First-principles data

Crystal	Symmetry	Case	Functional	Result
ordered In0.75Al0.25Sb	#8	-	r2SCAN meta-GGA	calculated widest gap near the Fermi level 0.455 eV; calculated gap between filled and empty levels 0.455 eV
CoCrAs2	#31	(100) surface, t_film = 6.9 Å	rMS-RPBEl	work function 4.52 eV
GaAl2N2P	#156	-	GGA-PBEsol	density of states within about 0.2 eV of the Fermi level 0.106 states/eV per atom
Mn2FeCoAl2	#99	-	DFT-LDA	net magnetic moment 0.57 μB per atom
Zr3Ti3GeSi2	#157	neutral vacant Zr site (Va_Zr), 27-atom cell, μ_i = μ_i(pure element)	PET-MAD-S 1.6 (machine-learned potential)	formation energy 4.10 eV
Cu2HgO4	#88	Ag substituting for Hg (Ag_Hg), substitution level 1/4	r2SCAN+D3(BJ)-ATM	net spin moment of the cell 1 μB; largest spin moment on one atom 0.353 μB
YbNi2As2	#69	-	r2SCAN meta-GGA	bulk modulus 108 GPa
ZrGeSSe3	#36	two-dimensional (2D) nanosheet, 1 monolayer	rev-vdW-DF2	calculated smallest direct gap 1.136 eV